Computed values

Compound	Symmetry	Case	Method	Remark	Surface energy per unit area [J m-2]
Nb₃YO₆	P6₃22, #182	(112̄0) slab	DFT-r2SCAN	-	1.83
SnPo	Fm3̄m, #225	(111) slab	r2SCAN+rVV10	may be polar	0.56
VThN₃	C2/c, #15	(110) slab	DFT-r2SCAN	-	1.18
CuSbS₂	C2/c, #15	(102) slab	r2SCAN+rVV10	-	0.36
stannite SnHgCu₂Te₄	-	(112) slab	DFT-r2SCAN	-	0.33
NaPd4Sn4	I4/m	(001) surface	DFT-r2SCAN	-	0.56
Zr₃Si₂	P4/mbm, #127	(310) slab	DFT-r2SCAN	-	2.14
chalcopyrite CdGeAs₂	-	(101) slab	r2SCAN+rVV10	-	0.81
Al₂BeSe₄	Fd3̄m, #227	(210) slab	DFT-PBEsol	-	0.54
TiGe₂	P6₂22, #180	(224̄3) slab	DFT-r2SCAN	-	1.44
Sn₂CdHgCs₄	Pmma, #51	(021) slab	r2SCAN+rVV10	-	0.32
monoclinic Ga₂CaO₄	-	(111̄) slab	DFT-r2SCAN	-	1.22
Pd₃Se₄	C2/m, #12	(101) slab	DFT (LDA)	-	0.46
TaBiO₄	C2/c, #15	(100) slab	DFT-r2SCAN	-	0.76
GaPdHo	Pnma, #62	(210) slab	DFT-r2SCAN	-	1.27
U2Fe2C3	C2/m	(31-1) surface	DFT-r2SCAN	-	1.40